Simulation summary

compound & symmetry & functional & rigidity modulus [GPa] & Young's modulus E [GPa] & Poisson's coefficient ν & mass density [g/cm^3] & bulk modulus under hydrostatic loading [GPa] & universal elastic anisotropy index \\
\hline
Y$_{5}$AuSe$_{4}$ & No. 87 & r2SCAN & 43.3 & 109 & 0.26 & 6.48 & 75.0 & 1.0 \\
SrCa(O$_{2}$)$_{2}$ & No. 12 & r2SCAN & 36.6 & 95.0 & 0.30 & 3.87 & 68.7 & 2.6 \\